* Y$_2$GaP (space group Cmcm): DFT (r2SCAN) DOS at E$_F$ 0.41 per eV per atom
* Y$_4$InAlO (space group Cmcm): DFT (r2SCAN) small-sphere absorption in water over the 400–700 nm range 24 μm²/μm³, small-sphere absorption in water over the 700–1350 nm range 5.8 μm²/μm³
* HgIn$_2$Te$_2$Se$_2$ (space group P1): r2SCAN+rVV10 m$_e$* 0.12 mₑ
* Pa2ZnAl3 (space group P63/mmc): DFT (r2SCAN) average QTAIM atomic volume of Pa 24.1 Å^3, average QTAIM atomic volume of Zn 19.3 Å^3, average QTAIM atomic volume of Al 16.1 Å^3
* Rb$_3$LiMn$_2$Br$_9$ (space group P$\bar{3}$m1): hybrid DFT (HSE06) maximum absolute site-projected moment within Mn spheres 4.31 μ_B
* Mg$_2$Pt (space group I4/mcm): DFT (r2SCAN) Pt 5d electron count per atom (filled states) 9.5, normalized first moment of the occupied Pt 5d projected density of states about E$_F$ -3.59 eV
* La$_2$Ti$_3$O$_9$ (space group I23): DFT (r2SCAN) O 2p electron count per atom (filled states) 4.8, O 2p-band center vs. VBM (occupied states) -2.00 eV
* Zr$_2$Fe$_3$Co (space group P6$_3$/mmc): DFT (r2SCAN) Zr 4d electron count per atom (filled states) 3.2, normalized first moment of the occupied Zr 4d projected density of states about E$_F$ -2.33 eV, Fe 3d electron count per atom (filled states) 6.7, normalized first moment of the occupied Fe 3d projected density of states about E$_F$ -2.76 eV, Co 3d electron count per atom (filled states) 7.7, normalized first moment of the occupied Co 3d projected density of states about E$_F$ -2.73 eV
* TlBF4 (space group Pnma): r2SCAN + SOC valence-band spin splitting 0.00 meV, coefficient α of the SOC-induced valence-band spin splitting 0.00 eV Å, conduction-band spin splitting 0.00 meV, conduction band spin splitting parameter α$_c$ 0.00 eV Å
* rock-salt LuS (space group Fm-3m): DFT (r2SCAN) plasma frequency 7.42 eV, square root of the mean-square Fermi velocity 9.91 ×10⁵ m/s, bulk resistivity × electron mean free path 9.31 ×10⁻¹⁶ Ω m²
* Hf$_2$TaNbC$_4$ (space group P2/m): DFT (r2SCAN) mean atoms-in-molecules (AIM) charge on Hf 2.03 e, mean atoms-in-molecules (AIM) charge on Ta 2.04 e, mean atoms-in-molecules (AIM) charge on Nb 1.88 e, mean atoms-in-molecules (AIM) charge on C -2.00 e
* La$_2$Mg$_4$CoCu (space group Amm2): DFT (r2SCAN) B$_0$ 46 GPa